Computed values

Q: What does GGA-PBEsol give for a neutral vacant Ti site (3-fold site) in Ti3InN2 (titanium indium nitride) in P63/mmc (48-atom cell, from the pure elements)?
A: The formation energy is 2.77 eV.